Computed values

Task: estimate the PBEsol on r2SCAN geometries result for one impact of a neutral 50 eV Ar atom on clean Si(100)-p(2×2) asymmetric-dimer surface after addition of 13.5 F/nm² (incident along the normal, on a line that passes 1.99 Å from F 0.9 Å above the top and 1.23 Å from F 0.2 Å below the top, slab at 0 K, at the moment of the greatest force on the projectile) (remark: not checked against measurements; one trajectory, not a mean).
Answer: potential energy U, with U = 0 for the slab at rest and the projectile infinitely far away 8.47 eV

Task: estimate the RPBE on r2SCAN geometries result for one impact of a neutral 25 eV Ar atom on α-quartz SiO2(0001) with 9.7 geminal silanols per nm² after substituting Cl for 6.3 OH per nm² (incident along the normal, aimed at a point 0.1 Å from the highest Si atom, on a line that passes 1.97 Å from Cl 2.7 Å above the top and 1.32 Å from H 1.7 Å above the top, slab at 0 K, at the moment of the greatest force on the projectile) (remark: not checked against measurements; one trajectory, not a mean).
Answer: potential energy U, with U = 0 for the slab at rest and the projectile infinitely far away 11.93 eV

Task: estimate the RPBE on r2SCAN geometries result for one impact of a neutral 15 eV Ar atom on reconstructed adsorbate-free β-Si3N4(0001) (incident along the normal, aimed at a point 0.1 Å from the middle of the widest gap between the top atoms, on a line that passes 0.24 Å from N 1.7 Å below the top and 1.54 Å from Si 1.9 Å below the top, slab at 0 K, at the moment of the greatest force on the projectile) (remark: not checked against measurements; one trajectory, not a mean).
Answer: potential energy U, with U = 0 for the slab at rest and the projectile infinitely far away 6.70 eV

Task: estimate the PBEsol on r2SCAN geometries result for one impact of a neutral 15 eV Ar atom on a-Al2O3 with F (reconstructed) (incident along the normal, aimed at a point 0.1 Å from the middle of the widest gap between the top atoms, on a line that passes 0.39 Å from Al 1.4 Å below the top and 1.55 Å from O 0.9 Å below the top, slab at 0 K, at the moment of the greatest force on the projectile) (remark: not checked against measurements; one trajectory, not a mean; a learned potential made the glass).
Answer: potential energy U, with U = 0 for the slab at rest and the projectile infinitely far away 8.79 eV